Calculated properties

Formula & Theory & Remark & Hopping diffusion barrier in the easiest direction [eV] \\
\hline
single Co adatom on I-covered Cu(100) (θ_I = 0.25 ML) & DFT-PBEsol & not checked against measurements; the added element's arrangement is assumed & 0.732 \\